Calculated properties

At the HSE06 level, a Zr dopant on a Hf site next to a Zr dopant on a Hf site (ZrHf–ZrHf) in m-HfO2 (charge -1, spin 1/2, about C1 symmetry, nucleus: Hf with 7 O at 2.04 to 2.26 Å, 3.56 Å from the atom with the most spin) (remark: hardly checked against measurements for such a metal; the isotropic part lacks core polarization) shows an isotropic ¹⁷⁷Hf hyperfine coupling a of 9.09 MHz and an axial ¹⁷⁷Hf hyperfine coupling b (A∥ = a + 2b) of -0.32 MHz.